Bi substituting for Mo in 2H-MoSe2 in P63/mmc (1 in 8) was studied in r2SCAN+rVV10 (remark: doubtful: it includes the strain energy of another functional's geometry), where its ΔE_sub equals 5.37 eV.
A B-for-C substitution (B_C) (next to 1 Nb, 4 Ta and 1 Ti) in TiTa2NbC4 in Cmmm, no. 65 (12.5% B-doped) was studied in GGA-PBEsol, where its density of electronic states g(E) within roughly 0.4 eV on either side of the Fermi level equals 0.319 states/eV per atom.
Within HSE06+D3(BJ)-ATM, a Zr-for-Ti substitution (Zr_Ti) in HfTiCl8 in P2, no. 3 (site fraction 1/4) is found to have a computed largest gap near E_F of 3.725 eV and a computed HOMO-LUMO gap of 3.725 eV.
A 2D slab of Al2TeSe in R3m, no. 160 (1L nanosheet) was studied in PET-OMat-S+D3(BJ) (machine-learned potential), where its cleaving energy equals 0.28 J m-2.
A 2D slab of TiS3 was studied in HSE06, where its computed E_gap equals 1.15 eV.
Experiment gives Bi2S3 (Pnma) a band gap of 1.3 eV (298 K). bismuthinite (Bi2S3) in Pnma, no. 62 was studied in HSE06@PBE, where its computed E_gap equals 1.78 eV.
CrMoO6 in Pm, no. 6 was studied in LDA+U (remark: doubtful: it relaxed to a cell whose proportions differ from the given one's by over 8%), where its atomic volume equals 13.5 Å3/atom.
Neutral interstitial Li (Li_i) in ZnAl2O4 spinel (calculated in a cell of 28 atoms) was studied in LDA, where its computed largest gap near E_F equals 4.190 eV and its computed HOMO-LUMO gap equals 0.000 eV.
Experiment gives the (0001) surface of Co (P63/mmc) a work function of 5.2 eV (single crystal, (0001) face, angle-resolved photoemission). Within GGA-PBE, the (0001) surface plane of α-Co (8.0 Å thick) is found to have a work function of 4.95 eV.
Within LDA, the (010) surface plane of Sc2AlIn3N6 in C2/m, no. 12 (9.5 Å thick) is found to have a mean NN distance of 2.090 Å, a film thickness measured between the outermost atomic centers of 7.882 Å and a minimum nearest-neighbour distance of 1.960 Å.
A neutral vacancy on the P sublattice (V_P) (site 6 of 10) in Ga10AlInP10As2 in P1, no. 1 (24-atom cell, chemical potentials of the pure elements) was studied in revPBE (remark: doubtful: it includes the strain energy of another functional's geometry), where its formation energy equals 1.30 eV.
Within GGA-PBEsol, a neutral Li vacancy (next to 3 Ge, 4 Hg, 4 Li and 3 Mg) in Li4MgHg2Ge in R3m (32-atom cell) is found to have an average outward movement of the atoms coordinating the defect site of -0.047 Å and a maximum atomic displacement in the host lattice of 0.299 Å.
A 2D slab of GaTeCl in Pnnm, no. 58 (1L nanosheet) was studied in PBE+D3(BJ), where its computed lowest direct band-gap energy E_dir equals 2.463 eV.
Within PBE+D3(BJ), YOI in P4/nmm, no. 129 is found to have an atomic volume of 23.3 Å3/atom.
Within GGA-PBEsol, a neutral Al-on-V antisite (site 1 of 3) in TiV3Al2C2 in P3m1 (32-atom cell, from the pure elements) is found to have a formation energy of 1.69 eV.
Within MACE-MPA-0 (machine-learned potential), Lu2CoRu5B4 in Cmmm, no. 65 is found to have a formation energy from the elements of -0.49 eV/atom.
Within GGA-PBE, NaLiTa2O6 in Cmmm, no. 65 is found to have an effective mass of electrons of 0.45 m_e.
The (11-20) surface plane of hcp Hf (4.8 Å thick) was studied in optB88-vdW, where its density of electronic states g(E) within roughly 0.2 eV on either side of the Fermi level equals 1.187 states/eV per atom.
Within GGA-PBE, a Ge-for-Fe substitution (Ge_Fe) in rhombohedral BiFeO3 in R3c, no. 161 (site fraction 1/6) (remark: doubtful: the moment doesn't fit the electron count, so bands are partly filled on this k-mesh) is found to have a computed largest gap near E_F of 0.827 eV and a computed HOMO-LUMO gap of 0.000 eV.
Within MEAM (force field), the (110) surface plane of FeCoNi in I4mm, no. 107 (8.7 Å thick) is found to have a γ_surf of 2.10 J m-2.
When bulk PbTe (rock salt, Fm-3m) is measured, the band gap is 0.31 eV (300 K). The (001) surface of rock-salt PbTe in Fm-3m (9.7 Å film) was studied in WC, where its computed E_gap equals 0.71 eV.
The (11-20) surface of GaAl4P4As in R3m (3.9 Å film) was studied in AM05, where its EA equals 3.52 eV.
Within GGA-PBE, As substituting for S in a sheet of GaS (under +1.2% of biaxial strain in its plane, 12.5% As) is found to have an ionization potential (IP) of 5.81 eV.
Within GGA-PBEsol, the (001) surface plane of orthorhombic PtSi in Pnma, no. 62 (5.9 Å thick) is found to have a γ_surf of 1.70 J m-2.